Calculated properties

Compound, System, Functional, Remark, EB(Hf 4f7/2) − EB(substrate Hf 4f7/2) [eV]
"hydroxylated monoclinic HfO2(-111), with 2.3 terminal OH and 2.3 bridging OH per nm²", "surface Hf atom (bonded to 6 O, and to C of the adsorbate; 1.6 Å below the adsorbate-free surface's top heavy atom) beside the adsorbed product of the step O-H* + AlMe3 → O-AlMe2* + CH4, coverage 0.76 per nm²", HSE06 ΔSCF on r²SCAN+rVV10 geometries, "its lab check passed, but had no case like this; the product may have lower forms; less sure for a transition metal in a compound", 0.26